When hexagonal Ba$_2$Hf$_2$Se$_3$Te$_3$ in P$\bar{6}$m2 is calculated with GGA-PBE, the volume is 32 Å³ per atom.

When hexagonal W$_3$MoSe$_8$ in P$\bar{6}$m2 is calculated with rev-vdW-DF2, the volume is 21 Å³ per atom.

We ran GGA-PBEsol on monoclinic silver tellurite in C2/m and found that its mean distance from the Ag site to its first shell of neighbours is 2.514 Å.

When trigonal Sc$_2$GaN$_3$ in P$\bar{3}$m1 (+1.2% biaxial strain in the (0001) plane) is calculated with GGA-PBEsol, the theoretical band gap is 0.7 eV.

We ran PET-OMat-S+D3(BJ) (machine-learned potential) on tetragonal In$_2$GaN$_3$ in I$\bar{4}$m2 and found that its elastic constant C44 is 88.54 GPa, its Poisson's ratio (Hill average) is 0.300, its Vickers hardness (empirical estimate) is 9.727 GPa, its longitudinal speed of sound in a polycrystal is 5.830 km/s, its transverse speed of sound in a polycrystal is 3.116 km/s and its elastic Debye temperature is 427.5 K.

When monoclinic Pt$_7$NiGe$_4$Si$_4$ in Pm (+1% biaxial strain in the (001) plane) is calculated with GGA-PBE, the density of states within about 0.4 eV of the Fermi level is 0.287 states/eV per atom, the energy relative to the unstrained cell is 1.998 meV/atom and the mean in-plane stress, positive in tension is 2.083 GPa.

When trigonal HfCrN$_2$ in P$\bar{3}$m1 is calculated with MACE-MPA-0 (machine-learned potential), the formation energy is -0.9 eV per atom.

We ran r2SCAN meta-GGA on cubic TiCo in Pm$\bar{3}$m (+0.75% biaxial strain in the (001) plane) and found that its lowest optical phonon at the zone centre (negative if imaginary) is 239.7 cm⁻¹.